r²SCAN predicts that substitutional Se on the Br site in a sheet of scandium bromide (ScBr₃) (4.17% Se substitution) has an IP of 7.19 eV.
SCAN predicts that a (010) slab of Mg₆SSe₅ in C2/m (d_slab = 11.5 Å) has an IP of 5.26 eV.
HISS gives a (100) slab of MnMg₄STe₄ in I4̄ (d_slab = 4.9 Å) an IP of 6.33 eV.
r²SCAN predicts that the (110) surface of LiFeSi2O6 in C2/c (12.6 Å film) (remark: not the ground state) has an IP of 6.98 eV.
r2SCAN+rVV10 gives the (001) surface of TlMnCl3 in Pnma (21.7 Å film) an IP of 5.96 eV.
PBEsol+D3(BJ) predicts that a (010) surface slab of silver aluminum telluride (AgAlTe₂) (thickness ≈ 9 Å, indexed as {110} in the underlying cubic cell) has an IP of 4.82 eV.
DFT-LDA predicts that a sheet of Al2Te5 in C2/m (2 layers) has an IP of 5.02 eV.
r²SCAN predicts that a (11-20) film of KCuTe (about 11 Å thick (on the ordered crystal's own axes), with Na for the outermost K) has an IP of 4.55 eV.
HSE06+D3 predicts that a sheet of Bi2S2Se in R-3m (2 layers) has an IP of 6.76 eV.
DFT-LDA predicts that neutral antisite Br on the Cl sublattice in a sheet of ZrBrCl (36-atom supercell) (remark: doubtful) has an IP of 4.24 eV.
sX-LDA gives the (11-20) surface of Mg2Cd2S3Te in P3m1 (8.4 Å film) an IP of 6.04 eV.
DFT-LDA predicts that a (001) slab of ZrCs₂Cl₄Br₂ in C2/m (d_slab = 12.2 Å) has an IP of 6.64 eV.